Calculated properties

Crystal & Symmetry & Theory & Remark & Result \\
\hline
Rb$_{2}$AgCl$_{2}$F$_{2}$ & I4/mmm, tetragonal & r²SCAN & - & spectral reflectance R(λ) at 450 nm 7 %; spectral reflectance R(λ) at 550 nm 7 %; spectral reflectance R(λ) at 633 nm 7 %; spectral reflectance R(λ) at 650 nm 7 % \\
Ti$_{3}$CuGa$_{2}$ & P4/mmm, tetragonal & r²SCAN & - & V$_{zz}$(Cu) -3.83 ×10²¹ V/m²; asymmetry parameter η of the Cu EFG tensor 0.02; absolute value of the nuclear quadrupole coupling constant of copper 20.4 MHz; frequency of the uppermost Cu NQR line 10.2 MHz; V$_{zz}$(Ga) -8.75 ×10²¹ V/m²; asymmetry parameter η of the Ga EFG tensor 0.04 \\
LiGa(SeO$_{3}$)$_{2}$ & I-42d, tetragonal & r²SCAN & - & effective mass of electrons 3.50 m0 \\
diammonium hexafluorotitanate & P-3m1, trigonal & r2SCAN+rVV10 & - & N 2p orbital occupancy per atom 4.2; barycentre of the filled part of the N 2p band referenced to the valence band edge E$_{v}$ -5.18 eV; H 1s orbital occupancy per atom 0.4; barycentre of the filled part of the H 1s band referenced to the valence band edge E$_{v}$ -5.20 eV; Ti 3d orbital occupancy per atom 1.7; barycentre of the filled part of the Ti 3d band referenced to the valence band edge E$_{v}$ -2.29 eV \\
CuIn$_{3}$ & Pnma, orthorhombic & r²SCAN & - & ⟨V$_{Bader}$⟩(Cu) 16.5 Å^3; ⟨V$_{Bader}$⟩(In) 23.4 Å^3 \\
TiMnPt$_{2}$Ga$_{2}$ & P-3m1, trigonal & r²SCAN & - & spectral reflectance R(λ) at 450 nm 47 %; spectral reflectance R(λ) at 550 nm 50 %; spectral reflectance R(λ) at 633 nm 53 %; spectral reflectance R(λ) at 650 nm 53 % \\
SrCaCdAs$_{2}$ & Cmc2$_{1}$, orthorhombic & r2SCAN+rVV10 & - & m$_{e}$* along c 0.16 m0; electron m* (∥ a) 0.19 m0; electron effective mass along b 0.20 m0 \\
C$_{24}$H$_{18}$BrCo$_{2}$KO$_{8}$ & P-1, triclinic & r2SCAN+rVV10 & - & NN K–O separation 2.75 Å \\
AgCu$_{2}$PdF$_{8}$ & C2/m, monoclinic & r2SCAN+U & - & Ag 4d orbital occupancy per atom 9.4; DOS-weighted average of E − E$_{F}$ over occupied Ag 4d states -2.69 eV; Cu 3d orbital occupancy per atom 9.1; DOS-weighted average of E − E$_{F}$ over occupied Cu 3d states -3.74 eV; Pd 4d orbital occupancy per atom 8.2; DOS-weighted average of E − E$_{F}$ over occupied Pd 4d states -1.97 eV \\
Pt$_{5}$Ag$_{6}$ & C2/m, monoclinic & r²SCAN & - & spectral reflectance R(λ) at 450 nm 55 %; spectral reflectance R(λ) at 550 nm 60 %; spectral reflectance R(λ) at 633 nm 63 %; spectral reflectance R(λ) at 650 nm 64 % \\
FeRuRh$_{3}$ & P2$_{1}$/m, monoclinic & r²SCAN & - & calculated energy band gap 0.0 eV \\
TaCu$_{4}$Au$_{5}$ & P4/mmm, tetragonal & r²SCAN & - & optical absorption per unit volume of a small spherical particle in water between 400 and 700 nm 24 μm²/μm³; optical absorption per unit volume of a small spherical particle in water between 700 and 1350 nm 2.3 μm²/μm³ \\
Tl3UTe4 & P2/c & r2SCAN+rVV10 & - & NN U–Te separation 2.94 Å; NN Tl–Te separation 3.29 Å \\
SrPdAs & I4$_{1}$md, tetragonal & r²SCAN & - & ΔH$_{f}$ -1.1 eV atom⁻¹ \\
CeAc$_{4}$N$_{5}$ & I4, tetragonal & HSE06 & - & calculated smallest valence-to-conduction band separation at the same k-point 0.39 eV \\
Tl3La2UTe6 & C2/m & r2SCAN+rVV10 & - & size of the spin moment per uranium atom with spin-orbit interaction included 2.62 μB \\
SrMgPt$_{2}$Al$_{2}$ & P-3m1, trigonal & r²SCAN & - & optical absorption per unit volume of a small spherical particle in water between 400 and 700 nm 26 μm²/μm³; optical absorption per unit volume of a small spherical particle in water between 700 and 1350 nm 3.2 μm²/μm³ \\
RhAsTe & Pca2$_{1}$, orthorhombic & r²SCAN & - & V$_{zz}$(Te) 18.2 ×10²¹ V/m²; asymmetry parameter η of the Te EFG tensor 0.10 \\
Sc$_{4}$Ni$_{5}$Zn & P4/mmm, tetragonal & r²SCAN & - & spectral reflectance R(λ) at 450 nm 40 %; spectral reflectance R(λ) at 550 nm 39 %; spectral reflectance R(λ) at 633 nm 45 %; spectral reflectance R(λ) at 650 nm 46 % \\
TbMgInCl6 & P-31c & HSE06 & 4f levels left out & calculated smallest valence-to-conduction band separation at the same k-point 4.47 eV \\
Y5GeTe5 & C2/m & r2SCAN+rVV10 & - & optical absorption per unit volume of a small spherical particle in water between 400 and 700 nm 9.4 μm²/μm³; optical absorption per unit volume of a small spherical particle in water between 700 and 1350 nm 3.9 μm²/μm³ \\
CoIr$_{8}$ & I4/mmm, tetragonal & r²SCAN & - & V$_{zz}$(Co) -0.52 ×10²¹ V/m²; asymmetry parameter η of the Co EFG tensor 0.00; absolute value of the nuclear quadrupole coupling constant of cobalt 5.30 MHz; frequency of the uppermost Co NQR line 1.14 MHz \\
BaPdPtSn$_{2}$ & P4/nmm, tetragonal & r²SCAN & - & plasma frequency 4.02 eV; v$_{F}$,rms 5.40 ×10⁵ m/s; product of resistivity and mean free path 18.0 ×10⁻¹⁶ Ω m²; minimum plasma energy ħω_p 2.95 eV; maximum plasma frequency 4.46 eV; electrical resistivity times electron mean free path (ρ·λ) for transport along the best axis 14.2 ×10⁻¹⁶ Ω m² \\
KLiYCl5 & C2/c & r2SCAN+rVV10 & - & average QTAIM charge of K 0.88 e; average QTAIM charge of Li 0.90 e; average QTAIM charge of Y 2.19 e; average QTAIM charge of Cl -0.80 e \\
Nb3C2P & P63/mmc & r²SCAN & - & atomic volume 13 A^3/atom \\
MnZrBr6 & P-31c & r2SCAN+U+rVV10 & - & energy offset ΔE to the next same-spin valence band 0.00 eV \\
C$_{21}$H$_{28}$Cl$_{6}$O$_{3}$ & P1, triclinic & r2SCAN+rVV10 & - & single-crystal elastic constant C44 8.0 GPa; single-crystal elastic constant C55 8.5 GPa; single-crystal elastic constant C66 5.8 GPa; single-crystal elastic constant C14 2.1 GPa; single-crystal elastic constant C15 3.5 GPa; single-crystal elastic constant C16 2.0 GPa \\
NaAg2MnCl6 & P1 & r2SCAN+U & - & volume magnetization μ$_{0M}$ 0.20 T; Fermi-level spin polarization 79 % \\
Zr$_{2}$Rh$_{4}$Zn$_{3}$ & C2/m, monoclinic & r²SCAN & - & Zr 4d orbital occupancy per atom 3.1; DOS-weighted average of E − E$_{F}$ over occupied Zr 4d states -2.98 eV; Rh 4d orbital occupancy per atom 8.5; DOS-weighted average of E − E$_{F}$ over occupied Rh 4d states -2.68 eV; Zn 3d orbital occupancy per atom 10; DOS-weighted average of E − E$_{F}$ over occupied Zn 3d states -7.24 eV \\
Ni$_{6}$Sn$_{2}$B & Fm-3m, cubic & r²SCAN & - & nickel 3d density of states at the Fermi energy per eV per nickel atom 0.66; tin 5s density of states at the Fermi energy per eV per tin atom 0.048; tin 5p density of states at the Fermi energy per eV per tin atom 0.39; boron 2p density of states at the Fermi energy per eV per boron atom 0.21 \\
ordered Ba$_{0.5}$Sr$_{0.5}$Fe$_{2}$O$_{4}$ & P-31m, trigonal & r2SCAN+U shifted to the HSE06 gap & - & ordinary index n$_{o}$ at 589 nm (E ⊥ c) 2.00; RI at 589 nm (along c) 2.03 \\
La$_{4}$GaSn$_{3}$ & Pmm2, orthorhombic & r²SCAN & - & Ga 4p orbital occupancy per atom 2.2; DOS-weighted average of E − E$_{F}$ over occupied Ga 4p states -1.61 eV; Sn 5s orbital occupancy per atom 1.3; DOS-weighted average of E − E$_{F}$ over occupied Sn 5s states -7.35 eV; Sn 5p orbital occupancy per atom 2.8; DOS-weighted average of E − E$_{F}$ over occupied Sn 5p states -2.10 eV \\